Simulation summary

[r2SCAN] cubic Pt2P in Fm-3m: energy of formation = -0.24 eV per atom
[PBE] orthorhombic InCd9Mn4 in Cmcm: energy of formation = 0.21 eV per atom
[RPBE] tetragonal AlRuLa2O6 in P4/mmm (remark: doubtful: it includes the strain energy of another functional's geometry): energy of formation = -2.45 eV per atom
[PBEsol] VNbO4 in Pmma, spins ferromagnetic: energy of formation = -2.47 eV per atom
[LDA] trigonal Al2GaAs2Sb in P3m1: energy of formation = -0.27 eV per atom
[PBEsol] tetragonal bismuth orthotantalate in I41/a: energy of formation = -2.21 eV per atom
[PW91] monoclinic SbAlP2 in Cm (remark: doubtful: it includes the strain energy of another functional's geometry): energy of formation = -0.13 eV per atom
[rev-vdW-DF2] NbW2ReTe8 in Pmm2: energy of formation = -0.12 eV per atom
[PBE] orthorhombic Cd3Mg5Se8 in P222 (remark: doubtful: it includes the strain energy of another functional's geometry): energy of formation = -1.01 eV per atom
[SevenNet-0 (machine-learned potential)] rhombohedral AlGaIn2O6 in R3: energy of formation = -1.96 eV per atom
[SCAN] rock-salt AlAs in Fm-3m: energy of formation = -0.24 eV per atom [observed: AlAs (F-43m): formation enthalpy -27 kcal/mol, or -0.585 eV/atom]
[WC] tetragonal AlTiBi2O6 in P4/mmm (remark: doubtful: it includes the strain energy of another functional's geometry): energy of formation = -2.25 eV per atom
[PET-MAD-S 1.6 (machine-learned potential)] monoclinic Al3Ga3NAs5 in Pm: energy of formation = -0.50 eV per atom
[PET-OMat-S (machine-learned potential)] monoclinic Ga2In2NAs3 in Pm: energy of formation = -0.09 eV per atom
[PBE] antiperovskite La3InN in Pm-3m: energy of formation = -0.89 eV per atom
[MS2] trigonal AuSbTe2 in P3m1 (remark: doubtful: it includes the strain energy of another functional's geometry): energy of formation = 0.15 eV per atom
[PW91] tetragonal Fe2CaPAs in I4mm (remark: doubtful: it includes the strain energy of another functional's geometry): energy of formation = -0.68 eV per atom
[MACE-MPA-0 (machine-learned potential)] orthorhombic Ga5AsSb4 in Imm2: energy of formation = -0.18 eV per atom
[MACE-MPA-0 (machine-learned potential)] rhombohedral PbSnGe2 in R3m: energy of formation = 0.14 eV per atom
[MACE-MPA-0 (machine-learned potential)] trigonal WMnPAs in P3m1 (remark: not the ground state): energy of formation = -0.26 eV per atom
[PBE+D3(BJ)] In4SeS3 in P3m1: energy of formation = -0.55 eV per atom
[PBEsol] trigonal Hg5MgSe3Te3 in P3m1: energy of formation = -0.30 eV per atom
[LDA] hexagonal In2Ag3Au3 in P-6m2 (remark: doubtful: it includes the strain energy of another functional's geometry): energy of formation = -0.11 eV per atom
[r2SCAN] ZnCdTa2O7 in Imma: energy of formation = -2.45 eV per atom